Calculated properties

compound & symmetry & theory & result \\
\hline
RaSn$_{2}$Cl$_{6}$ & C2/m, monoclinic & r2SCAN+rVV10 shifted to the HSE06 gap & 589 nm refractive index along an indicatrix axis inclined at 14° to a 1.99; n(589 nm) at 37° from c 2.04; b-axis refractive index at 589 nm 2.18 \\
Li2SrCeF8 & I-4 & r²SCAN & average partial charge on lithium by Bader partitioning 0.92 e; average partial charge on strontium by Bader partitioning 1.73 e; average partial charge on cerium by Bader partitioning 2.69 e; average partial charge on fluorine by Bader partitioning -0.78 e \\
BaMg$_{2}$In$_{2}$ & P4/mmm, tetragonal & r²SCAN & formation energy from the elements -0.37 eV atom⁻¹ \\
Ba$_{2}$PtAmO$_{6}$ & C2/m, monoclinic & HSE & calculated direct band gap 2.13 eV \\
Ta2Co2Au & P4/mbm & r²SCAN & avg. Bader vol. (Ta) 13.4 Å^3; avg. Bader vol. (Co) 13.2 Å^3; avg. Bader vol. (Au) 19.9 Å^3 \\
Fe$_{3}$Pt$_{4}$Cu$_{2}$ & C2/m, monoclinic & r²SCAN & total magnetic moment per atom 1.21 Bohr magnetons per atom \\
Na$_{4}$MnGe$_{2}$Se$_{6}$ & C2, monoclinic & r²SCAN & Curie-Weiss temperature θ$_{CW}$ -7.3 K \\
Rh6Ga5 & Immm & r²SCAN & bulk modulus B 194 GPa \\